PBEsol run on CsK2AsO4 (I-42m, tetragonal), (100)-oriented surface, 6.4 Å thick finished: electron affinity = 1.13 eV
HISS run on YAl3O6, (100)-oriented film, ~10 Å thick, indexed on the ordered crystal's axes finished: electron affinity = 1.76 eV
PBEsol run on HfO2 (C2/m, monoclinic), (100)-oriented surface, 7.7 Å thick finished: electron affinity = 3.00 eV [measured: HfO2 (phase not stated): electron affinity = 2.5 eV]
HSE06@PBE run on AlSe (P63mc, hexagonal), two-dimensional (2D) nanosheet, N = 4 layers finished: electron affinity = 3.76 eV
HSE06 run on PtAgO2 (C2/m, monoclinic), (110)-oriented surface, 8.8 Å thick finished: electron affinity = 5.71 eV
HSE06 run on LiCdBO3 (P-1, triclinic), (001)-oriented surface, 16.5 Å thick finished: electron affinity = 2.67 eV
LDA run on B3PAsSb (Cm, monoclinic), (010)-oriented surface, 8.5 Å thick finished: electron affinity = 5.05 eV
r2SCAN+D3(BJ) run on Hg3Zn2Te5 (C2), (100) surface, 10.0 Å film finished: electron affinity = 3.93 eV